Compound & System & Functional & Remark & W 4f7/2 core-level binding energy (CLBE, Fermi-level reference, aligned to one measured peak) [eV] & Tungsten 4f7/2 core-electron binding energy shift (ΔCEBE) from the same level in the substrate [eV] \\
\hline
W(110)-(2×1)-O (θ = 1/2, 3-fold hollow sites) & surface W atom (bonded to 2 H, O and 10 W; 1.2 Å below the adsorbate-free surface's top heavy atom) beside the adsorbed product of the step H2 → H* + H* (H2 dissociates at a bond to H), adsorption density 0.88 nm⁻² & RPBE ΔSCF on r2SCAN+rVV10 geometries & its lab check passed, but had no case like this; the product may have lower forms & 31.61 & 0.22 \\